* Y5AgTe4 (I4/m): r2SCAN+rVV10 mean Bader effective charge QB of Ag -2.15 e, mean Bader effective charge QB of Y 1.66 e, mean Bader effective charge QB of Te -1.53 e
* CoCuF6Ga (P-31c): r2SCAN+U mean Bader effective charge QB of Cu 0.88 e, mean Bader effective charge QB of Co 1.54 e, mean Bader effective charge QB of Ga 2.18 e, mean Bader effective charge QB of F -0.77 e
* C16H18 (P21/c): r2SCAN+rVV10 mean Bader effective charge QB of C -0.03 e, mean Bader effective charge QB of H 0.03 e
* Zr4NbN4 (I4/m): r2SCAN mean Bader effective charge QB of Zr 1.78 e, mean Bader effective charge QB of Nb 0.62 e, mean Bader effective charge QB of N -1.94 e
* Sb2SiTi6 (P-62m): r2SCAN mean Bader effective charge QB of Ti 1.03 e, mean Bader effective charge QB of Si -2.45 e, mean Bader effective charge QB of Sb -1.87 e
* Au2SiTe4Zn (I-42m): r2SCAN+rVV10 mean Bader effective charge QB of Zn 0.59 e, mean Bader effective charge QB of Au -0.26 e, mean Bader effective charge QB of Si 0.78 e, mean Bader effective charge QB of Te -0.21 e
* ScRhF6 (R-3): r2SCAN mean Bader effective charge QB of Sc 2.27 e, mean Bader effective charge QB of Rh 1.76 e, mean Bader effective charge QB of F -0.67 e
* C22H30CdCl2N10O6S2 (P-1): r2SCAN+rVV10 mean Bader effective charge QB of Cl -0.72 e
* Ce2CsCuS3Se (Cmcm): r2SCAN+rVV10 mean Bader effective charge QB of Cs 0.79 e, mean Bader effective charge QB of Ce 1.83 e, mean Bader effective charge QB of Cu 0.47 e, mean Bader effective charge QB of Se -1.30 e, mean Bader effective charge QB of S -1.21 e
* AgCa2In3 (Pmm2): r2SCAN mean Bader effective charge QB of Ca 1.37 e, mean Bader effective charge QB of Ag -0.81 e, mean Bader effective charge QB of In -0.64 e
* C6H18Mn2O16 (P-1): r2SCAN+U+rVV10 mean Bader effective charge QB of Mn 1.61 e, mean Bader effective charge QB of H 0.58 e, mean Bader effective charge QB of C 1.16 e, mean Bader effective charge QB of O -1.28 e
* Ba2PtZn7 (P-4m2): r2SCAN mean Bader effective charge QB of Ba 1.24 e, mean Bader effective charge QB of Pt -1.11 e, mean Bader effective charge QB of Zn -0.20 e